[HSE06 hybrid DFT] BaCoO3 (barium cobalt oxide) in Cmcm, (100) face, 5.7 Å slab: maximum atom-resolved spin moment = 2.174 μ_B
[r2SCAN+rVV10] FrRbMnF5 (francium rubidium manganese fluoride) in Pmmm: maximum atom-resolved spin moment = 3.407 μ_B
[r2SCAN meta-GGA] powellite (MoCaO4), N_O, doped with 12.5% nitrogen (remark: doubtful: two programs disagree under PBEsol): maximum atom-resolved spin moment = 0.536 μ_B
[PBEsol+SOC] MnPdPtO6 (manganese palladium platinum oxide) in P312: maximum atom-resolved spin moment = 2.737 μ_B, maximum absolute m_orb over all atomic sites = 0.020 μ_B